When an O atom (bonded to 1 In and 3 Zn; 3.54 Å from the defect) at an O vacancy (charge +2; the missing O was bonded to 1 Ga and 2 Zn; nearest metals Zn at 2.2 Å, Ga at 2.3 Å, Zn at 2.5 Å, Zn at 3.1 Å and Ga at 3.7 Å) in low-density non-crystalline InGaZnO₄ (mass density 5.53 g/cm³) is calculated with r2SCAN (remark: such values missed their lab check; a learned potential made the glass), the nuclear quadrupole coupling constant C_Q of ¹⁷O is 2.74 MHz and the quadrupole asymmetry parameter η is 0.48.